Computed values

* Cr3As (Pm-3n): SG4 density of states within about 0.4 eV of the Fermi level 0.876 states/eV per atom
* Fe5CoGe6 (P2/m): r²SCAN+rVV10 density of states within about 0.4 eV of the Fermi level 0.645 states/eV per atom, spin polarisation near the Fermi level -19.36 %, largest spin moment on one atom 2.383 μB
* Y4Bi3 (I-43d), point defect Vac_Y (q = 0), periodic cell with 28 atoms: HSE06 hybrid DFT density of states within about 0.4 eV of the Fermi level 0.775 states/eV per atom
* Rb2TcCl6 (Fm-3m), neutral Rb vacancy, 36-atom cell: r²SCAN+SOC density of states within about 0.4 eV of the Fermi level 0.864 states/eV per atom
* 2H-niobium diselenide (P6_3/mmc), point defect I_Se, 1 of 16 replaced: DFT-LDA (remark: doubtful: the cells may differ in a second way, such as a distortion that only some of them made, so their differences needn't come from the stated change) density of states within about 0.4 eV of the Fermi level 0.617 states/eV per atom
* SrMg6Au4 (P-6m2), point defect Vac_Au (q = 0) (9-fold site), periodic cell with 33 atoms: GGA-PBEsol density of states within about 0.4 eV of the Fermi level 0.432 states/eV per atom
* Ta3TiVC5 (I4mm): r2SCAN meta-GGA density of states within about 0.4 eV of the Fermi level 0.382 states/eV per atom
* Co3Ag3Cu2 (R3m), point defect Mn_Cu (next to 6 Co and 6 Cu), 12.5% Mn doping: r2SCAN meta-GGA density of states within about 0.4 eV of the Fermi level 0.547 states/eV per atom, spin polarisation near the Fermi level -51.89 %, net spin moment of the cell 26.43 μB, largest spin moment on one atom 3.752 μB
* Mg8LaZn4 (C2/m): GGA-PBEsol density of states within about 0.4 eV of the Fermi level 0.365 states/eV per atom
* rock-salt tantalum monocarbide (Fm-3m), point defect Re_Ta, 1 of 16 replaced: r2SCAN meta-GGA density of states within about 0.4 eV of the Fermi level 0.313 states/eV per atom
* ZrFe3B2 (P6/mmm), point defect Ga_B, 1 of 12 replaced: HSEsol density of states within about 0.4 eV of the Fermi level 0.441 states/eV per atom, spin polarisation near the Fermi level 8.01 %, net spin moment of the cell 40.53 μB, largest spin moment on one atom 2.647 μB
* hafnium tritelluride (HfTe3) (P2_1/m): HSE06+D3(BJ) density of states within about 0.4 eV of the Fermi level 0.244 states/eV per atom
* Zr3CN2 (P-6m2), point defect O_C, 1 of 6 replaced: HSE12s density of states within about 0.4 eV of the Fermi level 0.221 states/eV per atom
* AgZn4 (C2/m), neutral Zn-on-Ag antisite, 30-atom cell: r²SCAN+D4 density of states within about 0.4 eV of the Fermi level 0.287 states/eV per atom
* La2Pd3AuAs4 (P-4m2), neutral Au-on-Pd antisite (4-fold site), 30-atom cell: r²SCAN+D3(BJ)-ATM+SOC density of states within about 0.4 eV of the Fermi level 0.348 states/eV per atom
* TaAu4 (I4/m): BLYP density of states within about 0.4 eV of the Fermi level 0.738 states/eV per atom
* WMnPd14 (P4/mmm), point defect Vac_Pd (q = 0) (site 3 of 5), periodic cell with 32 atoms: HISS (remark: doubtful: the cells may be in different spin or electronic states, so their differences needn't come from the stated change) density of states within about 0.4 eV of the Fermi level 0.474 states/eV per atom, spin polarisation near the Fermi level -17.71 %, net spin moment of the cell 9.637 μB
* Ta3AsP2 (P-6m2): AM05 density of states within about 0.4 eV of the Fermi level 0.199 states/eV per atom
* bcc tungsten, point defect Gd_W, 1 of 32 replaced: HSE06 hybrid DFT (remark: doubtful) density of states within about 0.4 eV of the Fermi level 0.288 states/eV per atom
* BaSrZn2Sn2 (P-3m1): r2SCAN meta-GGA density of states within about 0.4 eV of the Fermi level 0.246 states/eV per atom
* Hf5Te4 (I4/m), point defect La_Hf (13-fold site), 10% La doping: GGA-PBEsol density of states within about 0.4 eV of the Fermi level 0.653 states/eV per atom
* Mg5MnPt6 (Immm): optB86b-vdW density of states within about 0.4 eV of the Fermi level 0.260 states/eV per atom, spin polarisation near the Fermi level -5.11 %, largest spin moment on one atom 3.786 μB
* Ti2VPd9 (P4/mmm), neutral Pd-on-V antisite, 48-atom cell: r2SCAN meta-GGA density of states within about 0.4 eV of the Fermi level 0.519 states/eV per atom, spin polarisation near the Fermi level 24.68 %, net spin moment of the cell 3.765 μB, largest spin moment on one atom 1.697 μB
* diiron silicide (Fe2Si) (P4/mmm), point defect Mn_Fe (next to 12 Fe and 2 Si), 1 of 16 replaced: GGA-PBEsol density of states within about 0.4 eV of the Fermi level 0.706 states/eV per atom, spin polarisation near the Fermi level 38.29 %, net spin moment of the cell 15.82 μB, largest spin moment on one atom 2.697 μB